Simulation summary

According to HSE06 on r2SCAN geometries, an O atom (bonded to 3 In and 1 Ga at 1.87 to 2.34 Å) in amorphous InGaZnO4 of low density (5.24 g/cm³) (defect-free, quenched sample 6) (remark: such values missed their lab check; a learned potential made the glass) has a ¹⁷O quadrupolar coupling constant C_Q of 1.83 MHz.
At the r2SCAN+rVV10 level, (2,4-dimethylpentadienyl)(ethylcyclopentadienyl)ruthenium adsorbed on α-cristobalite SiO2(101) with 2.4 OSiMe3 and 2.4 OH per nm² (coverage 0.61 per nm², intact) (remark: distant slab atoms move, so it may depend on the cell's size; one of several forms of this termination) shows an E_def(surface) of 0.05 eV, a deformation energy of the adsorbate of 0.04 eV, an adsorbate-surface interaction energy relative to the deformed fragments of -0.68 eV and a non-local dispersion part of the adsorption energy of -0.53 eV.